1. 2H-AlN, Zn_Al-Zn_Al complex, charge 0, spin 1, about Cs symmetry, nucleus: Al with 4 N at 1.87 to 1.90 Å, 2.91 Å from the atom with the most spin: DD-PBE0 on HSE06 geometries (remark: sensitive to the k-mesh) e²qQ/h of ²⁷Al 4.32 MHz, Voronoi spin population of the atom -0.003 electrons
2. hydroxylated α-Al2O3(0001), with 15.3 bridging OH per nm², Cl atom (bonded to Nb; accepting an H bond from O; one of 5 alike) of intact adsorbed NbCl5, coverage 0.73 per nm²: r²SCAN ΔSCF on r²SCAN+rVV10 geometries (remark: not checked against measurements; a bond of the surface opens) Cl 2p3/2 CLS relative to gas-phase NbCl5 (Cl bonded to Nb, averaged over 5 atoms) -2.73 eV, initial-state contribution to the Cl 2p3/2 core-level shift relative to Cl bonded to Nb in gaseous NbCl5, a mean over 5 such atoms -1.88 eV, chlorine 2p3/2 shift, final-state (screening) part, relative to Cl bonded to Nb in gaseous NbCl5, averaged over 5 such atoms -0.85 eV
3. α-cristobalite SiO2(101) with a single-silanol density of 4.9 nm⁻², band of the symmetric Si-C stretch of CH3 bonded to Si (mixed with the symmetric Si-O stretch of O bonded to two Si; one mode per cell) at the reacting site before the step O-SiMe3* + AlCl3 → O-AlCl2* + SiMe3Cl (earlier: SiMe3(NMe2) binds at O-H and loses NMe2 as HNMe2), simulation cell of 1.6 nm²: r²SCAN+rVV10 (remark: less sure, as it couples to atoms that were held) band composition (share of the assigned motion) 72 %
4. solid Fe2(C2H4OSe2)(CO)6 (C2H4OSe2 has SMILES [Se-]COC[Se-]), molecular crystal, space group P21, 2 formula units per primitive cell, an ordered model of a disordered crystal: rev-vdW-DF2 (remark: this method missed its lab check on differences between like compounds; this functional's sublimation energies depend on the pseudopotentials) vibrationless sublimation energy Δ_subE at 0 K 107.1 kJ/mol, sublimation enthalpy ΔH_sub at 298 K 102.2 kJ/mol, rigid-molecule static sublimation energy (in-crystal molecular geometry) 108.3 kJ/mol, ΔE_intra (crystal conformation → relaxed gas-phase conformation) -1.2 kJ/mol
5. Si3N4 on polar-face Al0.25Ga0.75N, N dangling bond (backed by two Si and one Ga) (charge 0; spin moment 1 μB; 1.1 Å into the amorphous Si3N4 from the interface at the metal face (0001) of Al0.25Ga0.75N; nearest its centre are N at 0.0 Å, Si at 1.8 Å and Si at 1.8 Å) in a stack: PBEsol on HSE06 geometries (remark: atoms' shifts narrowly missed their lab check; one small model of the interface) initial-state Si 2p BE with the defect minus that without it, for one atom 3.2 Å from the defect center 0.09 eV
6. amorphous phase of Y2Si2O7, one He atom, most favorable site in one cell, center to nearest glass atom 2.57 Å before insertion, shortest contact after insertion 2.60 Å for He–O: PBE0-D3(BJ) on r²SCAN+rVV10 geometries (remark: not checked against measurements; a learned potential made the glass) gas insertion energy E_ins (w.r.t. the free gas, negative for binding) 0.01 eV
7. missing O atom with added F near the SiO2/Si(001) interface (model 3), z = 0.3 Å into Si, with z = 0 at interface 1: HISS (remark: one site in one model; the same calculation in HSE06 missed its lab check) +1/-1 trap level above the silicon valence band edge 1.27 eV
8. beta-Si3N4 in P63/m, Hf on Si's site next to interstitial O, net spin 0 μB at charge 0 and 1 μB at charge -1: HSE06 hybrid DFT (remark: one charge is never the lowest (negative U)) (0/-) level relative to the valence band maximum 2.63 eV, (0/-) level's depth below the conduction band minimum 3.14 eV
9. sinoite (Si2N2O), B_Si-C_N complex, charge 0, atom: B with 1 O at 1.51 Å, 2 N at 1.56 to 1.57 Å and 1 C at 1.62 Å, part of the defect: PBEsol ΔSCF on r²SCAN geometries (remark: such values missed their lab check, which had only other elements; less sure, as charge may have moved towards the hole) B 1s core-level shift with respect to B_Si in the -1 charge state 0.02 eV
10. Ni-Al compound NiAl in No. 221, Cl randomly substituted for Ni, defect-to-lattice-site ratio 11.8:100, corresponding to 24% of the nickel positions: GGA-PBEsol (remark: the lattice partly rebuilt itself on relaxing; a cell changed shape, which a film might not allow) crystal density 4.73 g/cm3, volume change relative to the perfect crystal with the same number of lattice sites (uncertainty at least 0.5 percentage points) 20.6 %
11. CH3CH2OH* → CH3CHOH* + H* on Ru(0001) with 1.9 chd per nm², 1.59 nm² cell, chd: 1,3-cyclohexadiene: harmonic transition-state theory on r²SCAN+rVV10//rev-vdW-DF2 (remark: the same calculation in rev-vdW-DF2 missed its lab check on clean surfaces' barriers) base-10 logarithm of the forward reaction rate constant in s⁻¹ at 200 °C 6.2, base-10 logarithm of the forward reaction rate constant in s⁻¹ at 300 °C 7.3, base-10 logarithm of the forward reaction rate constant in s⁻¹ at 400 °C 8.0, log10 of the site-normalized backward rate constant in s⁻¹ at unit coverages, 300 °C 4.4
12. Nb2N (niobium nitride) in No. 162, osmium interstitial migration: optB86b-vdW on r²SCAN geometries (remark: not checked against measurements) migration barrier within the (001) plane 2.03 eV, activation energy for migration in three dimensions 2.98 eV, transition-state solution energy of Os, highest saddle, vs. elemental bulk Os 7.22 eV
13. MeCpH adsorbed on Al-terminated D023-ZrAl3(110), MeCpH: 1-methylcyclopentadiene: RPBE//rev-vdW-DF2 (remark: the same calculation in rev-vdW-DF2 missed its lab check) E_ads (negative if bound) -0.18 eV, formation energy w.r.t. CH4(g) + H2(g) 6.95 eV
14. OH-terminated bixbyite In2O3(111) with a bridging OH density of 3.4 nm⁻², Sn atom (in C4H13N2OSn; bonded to O and 2 N, and to 2 O of the surface) of the adsorbed product of the step O-Sn(NMe2)3* + H2O → O-Sn(NMe2)2(OH)* + HNMe2 (earlier: Sn(NMe2)4 binds at O-H and loses NMe2 as HNMe2), surface coverage 0.56 nm⁻²: HSE06 ΔSCF on r²SCAN+rVV10 geometries (remark: not checked against measurements; the product may have lower forms) chemical shift of the Sn 3d5/2 binding energy relative to Sn bonded to 4 N in gaseous Sn(NMe2)4 -1.11 eV
15. otherwise clean Si0.5Ge0.5(001)-2×1, strained to the lattice of Si (−2.0%), reaction BH2* → BH* + H* (decomposition of an adsorbed fragment; the group's H moves to a surface Si atom that is three or more bonds from its site, and its B atom bonds to a surface Si atom that is two bonds from its site) at the two atoms of one dimer (Si-BH2 and Si-H), 2.36 nm² cell: transition-state theory on r²SCAN+rVV10 (remark: this method missed its lab check on barriers; a state with two lone dangling bonds may have a lower, spin-polarized form; one random arrangement of the alloy; the surface rearranged as it relaxed) log10 of the rate coefficient for crossing the barrier, in s⁻¹, at 400 °C -1.9, log10 of the rate coefficient for crossing the barrier, in s⁻¹, at 600 °C 1.7
16. gaseous In(CF3), name: (trifluoromethyl)indium: G0W0@ωB97X-D3(BJ)//ωB97X-D3(BJ) binding energy of occupied level 1, counted from the highest, with levels of like energy grouped 8.8 eV